Calculated properties

## thermal ALD of MoSi<sub>2</sub> on Mo/Si-terminated tetragonal MoSi<sub>2</sub>(110) from MoO<sub>2</sub>Cl<sub>2</sub>, then SiH<sub>2</sub>I<sub>2</sub>, doses: 10 Pa for 2 s then 100 Pa for 10 s, with 5 s purges
a mean-field microkinetic model on optB88-vdW//rev-vdW-DF2 (worse than guessing on published processes) results
remark: this model missed its lab check; some by-products' volatility is assumed; no growth of MoSi2, with solid SiO2 favoured; that may be false, as this functional puts deposition too far uphill; the outcome rests on a by-product's vapour pressure, which is very unsure
net Mo growth per cycle (100 °C): 0.00 atoms/nm²
net Si growth per cycle (100 °C): 0.00 atoms/nm²